Crystal	Space group	System	Theory	Frequency of the lowest Γ-point optical mode (negative values denote imaginary frequencies) [1/cm]
YHTeSe	Pm	-	PET-MAD-S 1.6+D3(BJ) (machine-learned potential)	39.62
CdZn2In2O6	R3m	-3% biaxial strain in the (11-20) plane	r2SCAN	36.28
ordered In0.6Ga0.4Bi	No. 160	at the lattice parameters of In3Ga2Sb5	r2SCAN	12.66
ScIr2Pb	No. 225	-	r2SCAN	99.18